Computed values

- Ga2AlBAs4 in R3m, (11-20)-oriented surface, 9.6 Å film: BEEF-vdW ionization potential 5.2 eV